First-principles data

* silicon, pair made of Pt on a lattice site and In on a lattice site (PtSi–InSi), charge 0, spin 1/2, about Cs symmetry, nucleus: Si with 4 Si at 2.36 Å, 7.85 Å from the atom with the most spin, mean of 2 alike: HSE06 (remark: the isotropic part lacks core polarization) isotropic hyperfine constant a(²⁹Si) -10.9 MHz, anisotropic ²⁹Si hyperfine constant b (A∥ = a + 2b) -2.30 MHz
* 4H-silicon carbide in No. 186, pair made of a C-site vacancy and Si-site vanadium, 4H polytype, charge +1, spin 1, on the hexagonal site of C and the hexagonal site of Si, about C3v symmetry, nucleus: Si with 4 C at 1.86 to 1.90 Å, 3.09 Å from the atom with the most spin, mean of 6 alike: DD-PBE0 on HSE06 geometries (remark: the isotropic part lacks core polarization) isotropic hyperfine constant a(²⁹Si) -12.6 MHz, anisotropic ²⁹Si hyperfine constant b (A∥ = a + 2b) -0.63 MHz